Simulation summary

We ran hybrid DFT (HSE06) on Sc<sub>6</sub>TiSe<sub>8</sub> (space group Fm-3m, cubic) and found that its calculated E<sub>gap</sub> is 0.0 eV.

We ran hybrid DFT (HSE06) on LiPbCrCl<sub>6</sub> (space group P-31c, trigonal) and found that its calculated E<sub>gap</sub> is 3.1 eV.

When Rb3Ca2Br2Cl5 (space group I4/mmm) is calculated with r2SCAN+rVV10, the calculated E<sub>gap</sub> is 5.3 eV.

We ran hybrid DFT (HSE06) on NaSnICl2 (space group P21/m) and found that its calculated E<sub>gap</sub> is 3.5 eV.

When C10H10Br4MnN2 (space group C2/c) is calculated with r2SCAN+rVV10, the calculated E<sub>gap</sub> is 0.8 eV.

We ran hybrid DFT (HSE06) on ZnFeGeO<sub>4</sub> (space group P4<sub>1</sub>22, tetragonal) and found that its calculated E<sub>gap</sub> is 1.9 eV.

When AuGeAs2 (space group I-42d) is calculated with hybrid DFT (HSE06), the calculated E<sub>gap</sub> is 0.0 eV.

We ran r2SCAN+rVV10 on CuC<sub>6</sub>O<sub>4</sub>N<sub>8</sub>H<sub>4</sub> (space group P-1, triclinic) and found that its calculated E<sub>gap</sub> is 1.7 eV.

When Dy2W3O12 (space group C2/c) is calculated with DFT (r2SCAN) (remark: 4f levels left out), the calculated E<sub>gap</sub> is 4.2 eV.

We ran DFT (r2SCAN) on ordered Ba<sub>0.5</sub>Sr<sub>0.5</sub>Ga<sub>0.5</sub>Al<sub>0.5</sub> (space group Amm2, orthorhombic) and found that its calculated E<sub>gap</sub> is 0.0 eV.

We ran hybrid DFT (HSE06) on RbH<sub>2</sub>I (space group Pmmn, orthorhombic) and found that its calculated E<sub>gap</sub> is 5.6 eV.

When Rb<sub>2</sub>CaThS<sub>4</sub> (space group P2/m, monoclinic) is calculated with r2SCAN+rVV10, the calculated E<sub>gap</sub> is 2.6 eV.

When SrLa<sub>3</sub>Au<sub>2</sub> (space group Pmc2<sub>1</sub>, orthorhombic) is calculated with DFT (r2SCAN), the calculated E<sub>gap</sub> is 0.0 eV.

When EuGa<sub>2</sub>Se<sub>2</sub>S<sub>2</sub> (space group Cccm, orthorhombic) is calculated with r2SCAN+rVV10, the calculated E<sub>gap</sub> is 0.2 eV.

We ran hybrid DFT (HSE06) on AgNpBr<sub>5</sub> (space group C2/c, monoclinic) and found that its calculated E<sub>gap</sub> is 2.4 eV.

When TlPb<sub>2</sub>Ta<sub>3</sub>O<sub>10</sub> (space group P4/mmm, tetragonal) is calculated with hybrid DFT (HSE06), the calculated E<sub>gap</sub> is 3.1 eV.